First-principles data

W2AlC (space group P6_3/mmc, #194) by PET-MAD-S 1.6 (machine-learned potential) (remark: without LO-TO splitting) -> top zone-centre optical mode 606 1/cm
AlP (space group P4_2/mnm, #136), on the lattice of AlAs by PET-OMat-S (machine-learned potential) (remark: without LO-TO splitting) -> top zone-centre optical mode 385 1/cm
Ba2Sn3O8 (space group C2/m, #12) by rigid-ion Morse (force field) -> B0 89 GPa
Sr3Ga2SnGe (space group Imm2, #44) by BLYP -> E_f -0.67 eV per atom